Calculated properties

[N12] S4Se4Sn3Ta (space group Pm), 2D slab, 1 layer (remark: doubtful): work function = 5.22 eV
[HSE] CuGe2MnSr (space group I-4m2), (100) facet, 8.4 Å film: work function = 3.89 eV
[rev-vdW-DF2] MgO4Os (space group Cmmm), (010) facet, 16.2 Å film: work function = 5.97 eV
[r²SCAN] BSe2Ta2 (space group R-3m), 2D slab, 3 layers: work function = 5.31 eV